In3GaAs3Sb in Amm2 by M08-HX (remark: doubtful: differences from other cells or methods may come from unequal k-meshes, smearings or other settings) => theoretical E<sub>g</sub> 2.77 eV